Calculations on a neutral interstitial fluorine atom (F(i)) in BeH2 in I-42d, tetragonal (48-atom simulation cell, with respect to the elemental phases) with PBEsol+D3(BJ) (remark: doubtful: it includes the strain energy of another functional's geometry) yield a formation energy E_f of -2.3 eV.
Calculations on W substituting for V in a sheet of VPtSe4 (1 in 6) with DFT (PBEsol) (remark: doubtful: the moment doesn't fit the electron count, so bands are partly filled on this k-mesh) yield a calculated energy gap between occupied and unoccupied states of 0.000 eV.
Calculations on a neutral calcium-site vacancy (VCa) in CuMg2Ca2P3 in P63/mmc, hexagonal (48-site supercell) with r2SCAN meta-GGA yield a mean outward displacement of first-shell atoms from the defect site of 0.011 Å and a largest displacement of a host atom of 0.145 Å.
Calculations on a lead substitutional on indium (PbIn) (site 3 of 3) in AlIn6PSb6 in P1, triclinic (site fraction 1/12) with DFT (PBEsol) (remark: doubtful) yield a net spin magnetisation per cell of 0.419 Bohr magnetons and a maximum spin magnetic moment on a single atom of 0.032 Bohr magnetons.
Calculations on the (001) surface of Ti5NbIr6 in Immm (12.2 Å film) with HSE06 hybrid DFT (remark: doubtful: it includes the strain energy of another functional's geometry) yield a γ_surf of 2.9 J m-2.
Calculations on the (110) face of Pt8Ru in I4/mmm, tetragonal (5.9-Å-thick slab) with r2SCAN meta-GGA yield an average distance from each atom to its closest neighbor of 2.700 Å, a film thickness (nucleus to nucleus) of 3.796 Å and a shortest interatomic distance of 2.692 Å.
With DFT (PBEsol), we obtain for a sulfur substitutional on phosphorus (SP) in Pd2BaP4 in I4/mmm, tetragonal (site fraction 1/16) a ΔE_sub of 0.5 eV.
Calculations on a selenium substitutional on tellurium (SeTe) (site 2 of 6) in a sheet of Bi5SbS3Te6 (site fraction 1/12) with r2SCAN meta-GGA (remark: doubtful: the cells may differ in a second way, such as a distortion that only some of them made, so their differences needn't come from the stated change) yield a ΔE_sub of -0.5 eV.
With HSE12, we obtain for the (100) face of Cr8N in P42/mnm, tetragonal (8.2-Å-thick slab) an electronic DOS in a window of about ±0.2 eV centered on the Fermi energy of 0.449 states/eV per atom.
Calculations on the (110) face of CuRuMo2 in P4mm, tetragonal (9.0-Å-thick slab) with HISS (remark: doubtful: it includes the strain energy of another functional's geometry) yield a γ_surf of 2.3 J m-2.
Calculations on a neutral iodine-site vacancy (VI) in Ga2AgS3I in P1, triclinic (35-site supercell) with PBEsol+D3(BJ) yield a net spin magnetisation per cell of 0.998 Bohr magnetons and a maximum spin magnetic moment on a single atom of 0.301 Bohr magnetons.
With r2SCAN meta-GGA, we obtain for a neutral Ag vacancy (site 1 of 4) in Ag9In2Bi in P4/mmm (24-atom cell) an electronic DOS in a window of about ±0.4 eV centered on the Fermi energy of 0.317 states/eV per atom.
With HSE06@PBE, we obtain for the (010) face of ordered Ga0.8Al0.2As in Cm, monoclinic (8.1-Å-thick slab) an EA of 3.7 eV.
With r²SCAN+rVV10, we obtain for a neutral aluminum-site vacancy (VAl) (11-fold site) in Al4CoIr2 in R-3m, rhombohedral (28-atom simulation cell, with respect to the elemental phases) a formation energy E_f of 3.9 eV.
Calculations on the (11-20) face of NbCaB4 in P6/mmm, hexagonal (6.2-Å-thick slab) with HSE12s yield a vacuum work function of 3.6 eV.
With HSE06 hybrid DFT, we obtain for an iridium substitutional on copper (IrCu) in chalcopyrite-type CuPN2 (site fraction 1/10) a ΔE_sub of 3.7 eV.